{"compound": "freestanding (001)-oriented ZrO2 thin film 2 cation layers thick, cut from the ferroelectric orthorhombic Pca2_1 phase", "system": "polar c axis, OH⁻ groups added to the positive face and H⁺ ions to the negative face, 1 of each per 27 Å² surface cell", "method": "r2SCAN+rVV10", "remark": "not checked against measurements; it may have no barrier to the lower form; only metastable", "surface energy (mean of both faces, relative to the crystal and free H2O at 0 K) [J/m2]": 1.29, "energy relative to the bulk monoclinic (P21/c) phase and free H2O at 0 K [meV per cation]": 1110.3, "energy above the lowest structure found for this film [meV per cation]": 11}
{"compound": "a free-standing (010) film of 2 cation layers cut from polar orthorhombic (Pca21) Hf0.5Zr0.5O2", "system": "polar axis c, Hf and Zr in alternate planes, with 2 H2O taken up on each face per 27 Å² cell", "method": "r2SCAN on r2SCAN+rVV10 geometries", "remark": "the same calculation in r2SCAN+rVV10 missed its lab check", "surface energy (mean of both faces, relative to the crystal and free H2O at 0 K) [J/m2]": -0.13}
{"compound": "free-standing HfO2 slab (parent phase: non-polar orthorhombic Pbcn, orientation: (011), cation layers: 5)", "system": "indices in the a, b, c = 4.9, 5.7, 5.2 Å setting, adsorbate-free", "method": "r2SCAN+rVV10", "remark": "not checked against measurements; it may have no barrier to the lower form; only metastable", "surface energy (mean of both faces) [J/m2]": 2.15, "energy relative to the bulk monoclinic (P21/c) phase [meV per cation]": 1133.8, "energy above the lowest structure found for this film [meV per cation]": 26, "magnitude of the difference between its faces' vacuum levels [eV]": 0.01}